r²SCAN run on TaW3 (No. 225), Cl_i defect finished: Cl binding energy (one added atom) = -6.49 eV, relaxation volume of one Cl interstitial = 20.3 Å3, net cell magnetic moment change ΔM for one added Cl atom = 0.00 Bohr magnetons
r²SCAN run on YSi3 (I4/mmm), interstitial Cl (remark: with the framework broken) finished: Cl binding energy (one added atom) = -0.15 eV
r2SCAN+rVV10 run on In2AsP (No. 115), Cl_i defect (remark: sensitive to the k-mesh, may include the filling of a band) finished: Cl binding energy (one added atom) = -1.43 eV
r²SCAN run on hexagonal NiS, Cl_i defect finished: Cl binding energy (one added atom) = -3.87 eV, relaxation volume of one Cl interstitial = 26.7 Å3, net cell magnetic moment change ΔM for one added Cl atom = 0.93 Bohr magnetons
r²SCAN run on delta′-NbN (No. 194), Cl_i defect (remark: with one N atom pushed out of its site, with the framework broken) finished: Cl binding energy (one added atom) = -9.16 eV
r²SCAN run on Ti2NbGe2 (No. 127), Cl_i defect finished: Cl binding energy (one added atom) = -0.75 eV, relaxation volume of one Cl interstitial = 17.8 Å3, net cell magnetic moment change ΔM for one added Cl atom = 0.00 Bohr magnetons
r²SCAN run on Sr3Y(BO3)3 (R-3), interstitial Cl (remark: with one O atom pushed out of its site, with the framework broken) finished: Cl binding energy (one added atom) = -1.55 eV
r²SCAN run on Pt2Ga2Al (P-3m1), interstitial Cl (remark: with the framework broken) finished: Cl binding energy (one added atom) = -2.14 eV
r²SCAN run on BiIn2Te3 (Immm), interstitial Cl finished: Cl binding energy (one added atom) = 0.03 eV, relaxation volume of one Cl interstitial = 49.9 Å3, net cell magnetic moment change ΔM for one added Cl atom = 0.00 Bohr magnetons
r²SCAN run on Ni2Sn (P63/mmc), interstitial Cl (remark: for that concentration alone, with the framework broken) finished: Cl binding energy (one added atom) = -2.31 eV
r²SCAN run on IrZn15 (P-6m2), interstitial Cl (remark: for that concentration alone, with the framework broken) finished: Cl binding energy (one added atom) = 0.43 eV
r²SCAN run on Mg2InSbN4 (No. 31), Cl_i defect finished: Cl binding energy (one added atom) = -3.09 eV, relaxation volume of one Cl interstitial = 21.5 Å3, net cell magnetic moment change ΔM for one added Cl atom = 1 Bohr magnetons